Simulation summary

Q: What does DFT-HSE06 give for the trigonal SnGaBaH(11-20) surface in P3m1 (film thickness 11.3 Å)?
A: The E_vac − E_VBM is 3.94 eV.